{"compound": "reduced-density amorphous InGaZnO4 (ρ = 4.75 g cm⁻³)", "system": "In atom (bonded to 4 O and 1 H; to 5 O without the defect; 1.97 Å from the defect) at an O vacancy holding one H (charge +1; as H on metal; the missing O was bonded to 2 In and 1 Ga; nearest metals Ga at 1.7 Å, In at 2.0 Å, In at 2.4 Å, Ga at 3.3 Å and Zn at 3.8 Å)", "method": "LAK on r2SCAN geometries", "remark": "such values missed their lab check, which had only other elements; a learned potential made the glass", "quadrupole coupling C_Q of ¹¹⁵In [MHz]": -93}